{"compound": "Mn3NiN", "space_group": "P4/nmm", "method": "r2SCAN+rVV10", "E_form [eV per atom]": -0.42}
{"compound": "orthorhombic La2Ca2O5", "space_group": "Cmcm", "method": "r²SCAN", "E_form [eV per atom]": -3.39}
{"compound": "orthorhombic Ta2CuLiS4", "space_group": "Pnnm", "method": "r2SCAN+rVV10", "E_form [eV per atom]": -1.15}
{"compound": "rhombohedral In2SrP2", "space_group": "R-3m", "method": "r²SCAN", "E_form [eV per atom]": -0.78}
{"compound": "monoclinic Li2SiO3", "space_group": "C2/m", "method": "HSE", "E_form [eV per atom]": -2.56, "experimental value": "Li2SiO3 (Cmc21): formation enthalpy -1648.1 kJ/mol (298 K)"}
{"compound": "orthorhombic Sc2Ca2S5", "space_group": "Cmcm", "method": "r2SCAN+rVV10", "E_form [eV per atom]": -2.31}
{"compound": "monoclinic TiLi2Cl5", "space_group": "P2/m", "method": "r²SCAN", "E_form [eV per atom]": -1.95}
{"compound": "monoclinic ThCu2Ba2S5", "space_group": "C2/m", "method": "r²SCAN", "E_form [eV per atom]": -1.82}
{"compound": "rhombohedral BPH3F5", "space_group": "R3m", "method": "r2SCAN+D4", "E_form [eV per atom]": -1.91}
{"compound": "orthorhombic VKO3", "space_group": "Cmcm", "method": "r²SCAN", "E_form [eV per atom]": -2.53, "experimental value": "VKO3 (orthorhombic, Pbcm): formation enthalpy -1170 kJ/mol"}
{"compound": "CsCl-type ScAs", "method": "r²SCAN", "E_form [eV per atom]": -0.99, "experimental value": "ScAs (Fm-3m): formation enthalpy -268 kJ/mol (298 K)"}
{"compound": "orthorhombic IrRe", "space_group": "Pmma", "system": "no spin", "method": "r²SCAN", "E_form [eV per atom]": -0.32}